Calculated properties

C16H8O8Th (C2/c, monoclinic)
functional: r²SCAN+rVV10
H–C nearest-neighbor distance: 1.08 Å
C–O nearest-neighbor distance: 1.26 Å
shortest C–C distance: 1.38 Å
Th–O nearest-neighbor distance: 2.37 Å

K2SrCd2S4 (C2/m, monoclinic)
functional: r²SCAN+rVV10
Cd–S nearest-neighbor distance: 2.46 Å
Sr–S nearest-neighbor distance: 2.94 Å
K–S nearest-neighbor distance: 3.32 Å

LaPd4Ge (Cmmm)
functional: r²SCAN
Pd–Ge nearest-neighbor distance: 2.59 Å
La–Pd nearest-neighbor distance: 2.95 Å

MgCoGeO4 (Imma, orthorhombic)
functional: r²SCAN+U
Ge–O nearest-neighbor distance: 1.85 Å
Mg–O nearest-neighbor distance: 1.96 Å
Co–O nearest-neighbor distance: 2.05 Å

Mg2Sn5 (Pmmn, orthorhombic)
functional: r²SCAN
shortest Sn–Sn distance: 3.02 Å
Mg–Sn nearest-neighbor distance: 3.09 Å

Ba8PdO2 (C2/m, monoclinic)
functional: r²SCAN+rVV10
Ba–O nearest-neighbor distance: 2.43 Å
Ba–Pd nearest-neighbor distance: 3.12 Å

Cs2SrBr3Cl (Immm, orthorhombic)
functional: r²SCAN+rVV10
Sr–Cl nearest-neighbor distance: 2.79 Å
Sr–Br nearest-neighbor distance: 2.92 Å
Cs–Br nearest-neighbor distance: 3.52 Å

Sc3IrPd2 (Cmmm)
functional: r²SCAN
Sc–Ir nearest-neighbor distance: 2.79 Å
Sc–Pd nearest-neighbor distance: 2.81 Å